{"formula": "NiBi₂F₈", "sg": "C2/m, monoclinic", "xc": "HISS", "remark": "not the ground state", "magnetic moment [μB/atom]": 0.18}
{"formula": "Mo₂PtC", "sg": "P3̄m1, trigonal", "xc": "DFT (PBEsol)", "elastic constant C13 [GPa]": 218.8, "elastic constant C33 [GPa]": 552.3, "elastic constant C44 [GPa]": 141.8, "Poisson's ratio (Hill average)": 0.307, "longitudinal speed of sound in a polycrystal [km/s]": 5.992, "transverse speed of sound in a polycrystal [km/s]": 3.164}
{"formula": "Pb2STe", "sg": "C2/m", "case": "(001) surface, 21.5 Å film", "xc": "HISS", "electron affinity [eV]": 3.46}
{"formula": "Hf₂TiSe₄Te₂", "sg": "Cm, monoclinic", "xc": "rVV10", "volume [Å³/atom]": 26.8}